| compound | space group | case | theory | M_tot(with vacancy) − M_tot(pristine) [μ_B] |
|---|---|---|---|---|
| K2Rb2OBr2 | I4/mmm, No. 139 | neutral point defect V_Br | r2SCAN+rVV10 | 1 |